{"formula": "GeSiN2O", "sg": "P21", "case": "(100) surface, 9.6 Å film", "xc": "PBE+D3(BJ)", "calculated band gap [eV]": 2.87}
{"formula": "Al6NbHf", "sg": "C2/m", "case": "tin on the aluminum site (next to 8 Al, 3 Hf and 1 Nb), 1 in 18", "xc": "PBE", "substitutional energy [eV]": 0.51}
{"formula": "Ni2GeSi", "sg": "Pmc21", "case": "(010) surface, 11.2 Å film", "xc": "PBE", "remark": "doubtful: it includes the strain energy of another functional's geometry", "specific surface energy [J m⁻²]": 1.92}
{"formula": "L12 LaSn3", "sg": "Pm-3m", "case": "neutral La vacancy, 32-atom cell", "xc": "PBEsol", "N(E) within ~0.4 eV of EF [states/eV per atom]": 0.512}
{"formula": "HfSnSe4", "sg": "Imma", "xc": "PBE", "volume [Å³ per atom]": 27.5}
{"formula": "ZnCdSSe", "sg": "P3m1", "case": "bromine on the sulfur site (next to 4 Zn), 12.5% Br", "xc": "PBEsol", "calculated energy gap between occupied and unoccupied states [eV]": 0.000}
{"formula": "Ta2HfC3", "sg": "Immm", "case": "(001) surface, 19.2 Å film", "xc": "PBE", "mean nearest-neighbour (NN) spacing [angstrom]": 2.229, "slab thickness between the outermost nuclei [angstrom]": 17.70, "shortest interatomic distance [angstrom]": 2.116}
{"formula": "stishovite (SiO2)", "sg": "P42/mnm", "case": "(100) surface, 6.3 Å film", "xc": "PBE", "valence band maximum below the vacuum level [eV]": 9.00, "expt.": "SiO2 (amorphous): ionisation energy 9.4 eV"}
{"formula": "PbGe", "sg": "F-43m", "case": "neutral missing lead atom, 32-atom cell", "xc": "r2SCAN", "remark": "doubtful", "N(E) within ~0.4 eV of EF [states/eV per atom]": 0.390}
{"formula": "Nb2TaTi2HfN6", "sg": "Pmm2", "xc": "LDA", "remark": "doubtful: it includes the strain energy of another functional's geometry", "ΔHf [eV per atom]": -1.73}
{"formula": "ZrGeO4", "sg": "I41/a", "case": "(001) surface, 5.3 Å film", "xc": "HSE06@PBE", "calculated band gap [eV]": 5.29}
{"formula": "ZnMn", "sg": "Pm-3m", "case": "neutral missing manganese atom, 32-atom cell", "xc": "r2SCAN", "N(E) within ~0.4 eV of EF [states/eV per atom]": 0.560, "near-EF spin polarization [%]": -39.12, "net spin magnetic moment per cell [μ_B]": 51.22, "largest local magnetic moment (spin contribution) [μ_B]": 3.561}